Simulation summary

- tetragonal AgAlHg2Te4 (No. 121): PBEsol (remark: without LO-TO splitting) highest phonon wavenumber at q = 0 (without LO–TO splitting) 293 1/cm
- rhombohedral NaOSY (No. 166): r²SCAN ρ_calc 3.686 g cm⁻³, nearest-neighbor distance averaged over all atoms 2.390 Å, unit cell dimension a 3.977 Å, c 31.56 Å, average nearest-neighbor distance at the 7-coordinate Na site 2.796 Å
- cubic Cu2Na (No. 227): HSE06 calculated band gap 0.00 eV
- Hg2Zn4S3Se3 (P3m1): LDA calculated band gap 0.49 eV
- hexagonal Ba2BiLi2Sb (No. 187): PBEsol formation energy -0.92 eV per atom
- monoclinic Ce3NaRb2S6 (No. 12): PBEsol magnetization M 0.25 μB/atom
- orthorhombic AlGaIn3P5 (No. 44): r²SCAN lowest optical phonon frequency at Γ (imaginary shown as negative) 59.09 1/cm, orientation-averaged phonon thermal conductivity at 300 K 32.27 W/m·K, orientation-averaged phonon thermal conductivity at 300 K for isotopically pure material 32.59 W/m·K
- rhombohedral CSnZr2 (No. 166): HSE06 volume 18.0 Å^3/atom